Calculated properties

Task: estimate the r2SCAN+rVV10 result for monoclinic ZrIn2Hg2Cl6 (space group No. 12).
Answer: bulk interlayer spacing 7.81 Å and d_min (interlayer, atom to atom) 3.47 Å